Computed values

Calculations on BaAs₂Bi [C2/m] with r²SCAN yield an average bond length from As to its 2 closest atoms of 2.587 angstrom. Calculations on MgSiAsP [I212121] with r²SCAN yield an average bond length from As to its 2 closest atoms of 2.349 angstrom. With r²SCAN, we obtain for Hg₄As₅P₃ [P1] an average bond length from As to its 2 closest atoms of 2.364 angstrom. Calculations on Hg₄AsP₇ [P1] with r²SCAN yield an average bond length from As to its 2 closest atoms of 2.306 angstrom.